DFT results

formula	case	functional	remark	stable defect charge at EF − EV = 0, with EV that of In₀.₅Ga₀.₅As [e]	stable charge state for the Fermi level at the In₀.₅Ga₀.₅As conduction band minimum [e]
an As dangling bond (backed by two Ga and one In) with added F near the interface of Al2O3 on In0.5Ga0.5As(110)	0.6 Å into the In0.5Ga0.5As from interface 1, the upper (110) face of In0.5Ga0.5As against Al2O3	HSE	one site in one model; shallow levels aren't counted; a lower structure may be missing; the passivant doesn't stay bonded at the defect; the defect moves or rebonds away from this site	0.00	-2